DFT results

Q: What does r2SCAN-D4/SMD//B3LYP-D4 with no outer waters give for the aqueous equilibrium [Cu(H2O)6]²⁺ + C5H5N ⇌ [Cu(C5H5N)(H2O)4]²⁺ + 2 H2O (ligand, in any protonation state: pyridine) (remark: the same calculation in ωB97M-V/SMD missed its lab check; the method's mean absolute error on like measurements is 8.8 log units)?
A: The log10 of the stability constant at 25 °C is 5.5.